r²SCAN gives monoclinic (P21/c) Hf0.5Zr0.5O2 with Y on 6.25% of the cation sites and F on 3.12% of the anion sites (stress-free, one quasi-random Hf15Zr15Y2O62F2 cell) (remark: not checked against measurements) an energy referenced to the polar Pca21 structure of -47.0 meV per formula unit.

LDA predicts that wurtzite GaN containing 4.17 at.% lutetium relative to total cations (0 GPa, Ga<sub>46</sub>Lu<sub>2</sub>N<sub>48</sub> quasirandom supercell, single configuration) (remark: not checked against measurements) has an ε<sub>⊥</sub>^S (static, E ⊥ c) of 9.87 and a clamped static relative permittivity along the c axis of 10.93.

transition-state theory on r²SCAN+rVV10 gives the reaction MoCl5 → MoCl4* + Cl* at a full inhibitor layer of acetic acid (bound by AcOH → C2H3O2* + ½ H2; 6.7 per nm²), less one molecule per cell, on clean Cu(111) (surface cell area 1.48 nm², p = 10 Pa) (remark: not checked against measurements; from a constrained structure, not a true saddle; the adsorbed precursor is ionized, so this holds only at about one per cell; the inhibitors move aside, over an unknown barrier; the product can fall back, so it assumes a further step that takes 1 s; the top may be a constrained point on the way into the layer; with estimated vibrations) a log10 of the net turnover frequency in s⁻¹ at 250 °C, neglecting competing reactions of 4.1, a log10 of the net turnover frequency in s⁻¹ at 400 °C, neglecting competing reactions of 4.1 and a log10 of the net turnover frequency in s⁻¹ at 550 °C, neglecting competing reactions of 3.0.

LAK on r²SCAN geometries gives an O atom (bonded to 3 Ga; 2.78 Å from the defect) at an O vacancy holding one H (charge -1; as H on metal; the missing O was bonded to 3 Ga; nearest metals Ga at 1.6 Å, Ga at 1.8 Å, Ga at 2.1 Å, Ga at 3.4 Å and Ga at 3.6 Å) in a-InGaZnO (In:Ga:Zn = 1:3:2) (remark: such values missed their lab check; a learned potential made the glass; metals trap two of the electrons, and in HSE06 such forms are almost never as stable as charge +1) a ¹⁷O QCC (C_Q) of 4.23 MHz.

r²SCAN+rVV10//rev-vdW-DF2 gives the reaction H2O* → OH* + H* on Si-terminated CoSi2(111) precovered with 5.4 SiCl per nm² (1.12 nm² cell) (remark: the same calculation in rev-vdW-DF2 missed its lab check on clean surfaces' barriers) an energy barrier for the surface reaction from the adsorbed initial state of 0.38 eV, a transition-state energy relative to the separately adsorbed products of 0.98 eV and a transition-state destabilization relative to the clean surface, both energies referenced to the gas (positive = less stable) of -0.09 eV.

r²SCAN predicts that Hf<sub>0.5</sub>Zr<sub>0.5</sub>O<sub>2</sub>:Sn (Pca2₁, Sn on 6.25% of cation sites) (unstressed, one Hf<sub>15</sub>Zr<sub>15</sub>Sn<sub>2</sub>O<sub>64</sub> SQS, uniform polarization inversion, SA-type oxygen displacement across the cation planes, Pbcm structure on the path) (remark: the same calculation in r2SCAN+rVV10 missed its lab check; real films switch at far lower fields) has a forward intrinsic coercive field (maximum-slope estimate from the switching path) of 15.9 MV/cm and a homogeneous-switching coercive field from the path's steepest slope, backward of 16.0 MV/cm.

RPBE + transition-state theory with r²SCAN vibrations predicts that a V<sub>Ni</sub> center in NiSi in Pnma (remark: the same calculation in r2SCAN missed its lab check on diffusion in compounds; a lower path may exist) has a log10(D<sub>defect</sub>,c / cm² s⁻¹) at 300 °C of -19.8.

PBEsol + a Boltzmann size-effect model predicts that gamma2′-CdAu (orientation-averaged, single crystal, diffuse surface scattering (p = 0)) (remark: not checked against measurements; its bulk resistivity comes from a calculation that missed its lab check) has a 295 K resistivity of a square nanowire, 5 nm × 5 nm cross-section of 23.6 uOhm cm, a 295 K resistivity of a square nanowire, 10 nm × 10 nm cross-section of 14.8 uOhm cm, a 295 K resistivity of a square nanowire, 20 nm × 20 nm cross-section of 10.3 uOhm cm and a 295 K resistivity of a square nanowire, 50 nm × 50 nm cross-section of 7.62 uOhm cm.

rev-vdW-DF2 predicts that Cu(hfac)2 adsorbed on Al-terminated θ-CuAl2(001) (hfac: hexafluoroacetylacetonate) has a ΔE<sub>ZPE</sub>,ads of -0.1 eV, a net charge of the adsorbed species by Bader analysis of -4.99 e, an adsorption-induced work function change at a coverage of one adsorbate per 1.83 nm² of 0.68 eV and a highest harmonic wavenumber of the adsorbate of 3100 cm⁻¹.

ωB97M-V/SMD//B3LYP-D4 with no outer waters gives aqueous [WO(O2)2(OH)(H2O)]⁻ (distorted pentagonal bipyramidal, singlet, ligand bound by 4 O; ligand, in any protonation state: peroxide) an E(HOMO) of -9.540 eV, a lowest virtual orbital energy ε<sub>L</sub> (possibly a diffuse state) of 0.893 eV, a continuum solvation free energy ΔG<sub>solv</sub> of -300.2 kJ mol⁻¹ and a μ (center-of-mass origin) of 7.00 D.

scalar-relativistic MP2 predicts that an isolated system of one neutral iron atom and one neutral selenium atom (lowest potential curve found, separated-atom asymptote set to zero) (remark: not checked against measurements; less sure, as one determinant describes the pair poorly) has a pair potential V(r) at r = 1 Å of 98.98 eV.

r²SCAN+rVV10 predicts that GaEt3 adsorbed on Si(111), with one H on each top Si atom (intact molecule, surface coverage 0.87 nm^-2) has a surface deformation energy of 0.01 eV, an adsorbate preparation energy of 0.02 eV, an interaction energy (E<sub>int</sub>) of the distorted fragments, adsorbate and surface of -0.55 eV and a non-local van der Waals contribution to the adsorption energy of -0.39 eV.

r²SCAN-D4//ωB97X-D3(BJ) gives the gas-phase negative-ion formation process BaI + e⁻ → I⁻ + Ba (remark: not checked against measurements; the neutral has a lower form) an E<sub>th</sub> (thermochemical, 0 K) of 0.62 eV.

ωB97M-V/SMD//B3LYP-D4 with 12 explicit outer waters gives the aqueous [AuCl(OH)(H<sub>2</sub>O)<sub>2</sub>]⁺/[AuCl(OH)]⁻ redox couple (2 e⁻, 2 H<sub>2</sub>O released on reduction) (remark: the method's mean absolute error on like measurements is 0.19 V) an E⁰ vs. standard hydrogen electrode of 1.13 V.

scalar-relativistic PBE0 predicts that an isolated system of one neutral calcium atom and one neutral lead atom (lowest potential curve found, separated-atom asymptote set to zero) (remark: not checked against measurements; lacks spin-orbit coupling, which matters here) has a pair potential V(r) at r = 1 Å of 192.7 eV, a pair potential V(r) at r = 1.1 Å of 130.3 eV, a pair potential V(r) at r = 1.2 Å of 89.32 eV, a pair potential V(r) at r = 1.3 Å of 61.68 eV, a pair potential V(r) at r = 1.4 Å of 42.75 eV and a pair potential V(r) at r = 1.5 Å of 29.69 eV.

LAK on r²SCAN geometries gives an O atom (bonded to 1 In, 1 Ga and 2 Zn; 3.16 Å from the defect) at an O vacancy (charge +2; the missing O was bonded to 3 In and 1 Zn; nearest metals Zn at 1.9 Å, In at 1.9 Å, In at 2.6 Å, In at 2.9 Å and In at 3.0 Å) in amorphous In-Ga-Zn oxide (In:Ga:Zn = 3:1:2) (remark: such values missed their lab check; a learned potential made the glass) a ¹⁷O QCC (C_Q) of -3.34 MHz.